Crystal  Symmetry  System  Method  Room-temperature resistivity [uOhm cm]
NiZnGe  P4/nmm  -  r2SCAN  15
Zr2VSi2  P4/mbm  on the lattice of Nb2VSi2  PBEsol  13
ZrPd₃  Pm3̄m  using the TiPd₃ cell parameters  PBEsol  9
W₅Mo  P3̄m1  -  r2SCAN  5
ScPt₂Ga  P6₃/mmc  -  r2SCAN  27
MgScPtRh  F-43m  -  r2SCAN  8
HfRhPdCu  Pmmm  -  r2SCAN  18
W₂TiCuAl₈  P312  -  PBEsol  126
L12 NiAu3  Pm-3m  -  PBEsol  4
Sc₂Ag₃  I4/mmm  -  PBEsol  23
Ru3Al5  P4mm  -  r2SCAN  39
Zr4AsN2S  P-6m2  -  r2SCAN  39